Computed values

compound & space group & method & remark & result & lab value \\
\hline
IrPdSi & No. 62 & r2SCAN meta-GGA & metallic, and in good metals electrons carry most of the heat & K/G 3.83; longitudinal sound velocity 4.79 km s⁻¹; sound velocity v$_T$ (shear mode) 2.11 km s⁻¹; v$_m$ 2.38 km s⁻¹; θ$_{Debye}$ 293 K; minimum lattice thermal conductivity 0.86 W/mK & - \\
C6H12CuN6O10 & P-1 & r2SCAN+U+rVV10 & - & N–H nearest-neighbor distance 1.01 angstrom; C–H nearest-neighbor distance 1.09 angstrom; O–N nearest-neighbor distance 1.23 angstrom; C–O nearest-neighbor distance 1.26 angstrom; Cu–O nearest-neighbor distance 1.93 angstrom & - \\
CrVO4-type InPO4 & Cmcm & HSE06 hybrid DFT & - & calculated bandgap 4.70 eV & band gap = 4.5 eV (orthorhombic) \\
Bi$_3$AlO$_6$ & No. 36 & r2SCAN meta-GGA & - & density-of-states mass of conduction electrons 1.3 m₀; N$_C$ (300 K) 3.9e+19 cm⁻³; energy separation between the two lowest conduction bands 0.00 eV; m$_h$* 2.5 m₀; hole density-of-states effective mass 3.6 m₀; effective density of states in the valence band at 300 K 1.7e+20 cm⁻³ & - \\
SrGa$_4$O$_7$ & No. 31 & r2SCAN meta-GGA & - & Ga–O nearest-neighbor distance 1.81 angstrom; Sr–O nearest-neighbor distance 2.37 angstrom & - \\
SiBCNH$_3$Cl$_5$ & No. 11 & r2SCAN+rVV10 & - & N 2p electron count per atom (filled states) 4.2; VBM-referenced center of mass of the occupied N 2p partial DOS -4.05 eV; H 1s electron count per atom (filled states) 0.8; VBM-referenced center of mass of the occupied H 1s partial DOS -5.03 eV; Cl 3p electron count per atom (filled states) 5.3; VBM-referenced center of mass of the occupied Cl 3p partial DOS -2.27 eV & - \\
La$_2$Ni$_2$Rh & No. 71 & r2SCAN meta-GGA & - & ħω_p (intraband, unscreened) 3.41 eV; lowest principal unscreened plasma frequency 2.78 eV; position of the lowest plasmon resonance 10.34 eV; percentage of solar radiation absorbed by an opaque slab 43 %; fraction of daylight transmitted by a 10-nm-thick film 18 %; width of the photon-energy range with hyperbolic dispersion 0.00 eV & - \\
Pd$_8$Cu$_2$Te & No. 12 & r2SCAN meta-GGA & - & interband ε$_2$ at 3 eV 10; interband ε$_2$ at 5 eV 5.8 & - \\
Hg$_3$VTe$_2$F$_6$ & No. 12 & r2SCAN+U & - & effective density of states in the valence band at 300 K 3.5e+20 cm⁻³; splitting between the top valence band and the next same-spin band 1.09 eV; energy separation between the spin-up and spin-down valence-band maxima 1.14 eV & - \\
Bi$_2$MgRuO$_6$ & No. 14 & r2SCAN meta-GGA & - & crystal binding energy relative to isolated atoms 4.53 eV/atom; ρ$_{calc}$ 8.54 g cm⁻³; ΔE$_f$ with SOC -1.479 eV/atom & - \\
Ti$_3$NbMn$_2$ & No. 123 & r2SCAN meta-GGA & - & R at λ = 450 nm 54 %; R at λ = 550 nm 52 %; R at λ = 633 nm 53 %; R at λ = 650 nm 54 % & - \\
Sr2Ag2Ge & C2/c & r2SCAN meta-GGA & - & ħω_p (intraband, unscreened) 1.51 eV; lowest principal unscreened plasma frequency 1.20 eV; position of the lowest plasmon resonance 10.04 eV; LSPR quality factor −ε′/ε″ (λ = 633 nm) 0.20; percentage of solar radiation absorbed by an opaque slab 44 %; fraction of daylight transmitted by a 10-nm-thick film 29 % & - \\